DFT results

compound; space group; system; theory; result
Pt4Ag; R-3m; neutral Ag vacancy, 35-atom cell; DFT (PBEsol); mean density of states in a window of roughly ±0.4 eV centred on E_F 1.260 states/eV per atom
CaCuBi; P4/nmm; point defect Sb_Bi, 1 in 8; rev-vdW-DF2; mean density of states in a window of roughly ±0.4 eV centred on E_F 0.171 states/eV per atom
IrPtPd2Ge4; Pm; -; DFT (PBEsol); "mean density of states in a window of roughly ±0.4 eV centred on E_F 0.287 states/eV per atom; Voigt–Reuss–Hill shear modulus 65.84 GPa; Young's modulus (Voigt–Reuss–Hill average) 174.5 GPa; highest Γ-point phonon frequency of the simulation cell 260.3 cm-1; enthalpy of mixing ΔH_mix from the Pmn21 end members IrPdGe2 and PtPdGe2 -1.622 meV/atom; Poisson's ratio from the Hill-averaged bulk and shear moduli 0.325"
YScSe2; P-3m1; neutral point defect V_Se, 36-atom cell; HSE03; mean density of states in a window of roughly ±0.4 eV centred on E_F 0.539 states/eV per atom
V12Ga3Sn; Pmmm; neutral V-on-Ga antisite (site 1 of 2), 32-atom cell; HSE06 hybrid DFT; mean density of states in a window of roughly ±0.4 eV centred on E_F 0.900 states/eV per atom
Ca3Au2Zn2Sb4; P-3m1; -; DFT (PBEsol); mean density of states in a window of roughly ±0.4 eV centred on E_F 0.127 states/eV per atom
Sc6As2SeS; Pm; -; r²SCAN+rVV10; mean density of states in a window of roughly ±0.4 eV centred on E_F 0.619 states/eV per atom
Ni7Ag2; P-31m; neutral point defect Ni_Ag, 27-atom cell; BEEF-vdW; "mean density of states in a window of roughly ±0.4 eV centred on E_F 1.505 states/eV per atom; spin polarization P close to the Fermi level -68.53 %; total magnetic moment per cell 12.57 μB; max. atomic spin moment m_s 0.643 μB"
WMo2Al8; C2/m; -; HSE12s; mean density of states in a window of roughly ±0.4 eV centred on E_F 0.105 states/eV per atom
NbW5Mo2; I4/mmm; -; SG4; mean density of states in a window of roughly ±0.4 eV centred on E_F 0.454 states/eV per atom
Hf4Ni3P8; P-4m2; Se substituting for P (site 3 of 4), 12.5% Se; DFT (PBEsol); mean density of states in a window of roughly ±0.4 eV centred on E_F 0.385 states/eV per atom
MgPt5Ga; P4/mmm; point defect Al_Ga, 1 in 4; v2-sregTM; mean density of states in a window of roughly ±0.4 eV centred on E_F 0.729 states/eV per atom